Computed values

We ran DFT-PBEsol on AgCuS [P63/mmc, no. 194] and found that its heat of formation is -0.05 eV atom⁻¹.
We ran SevenNet-0 (machine-learned potential) on Fe2PtPd [P4/mmm, no. 123] and found that its heat of formation is -0.17 eV atom⁻¹.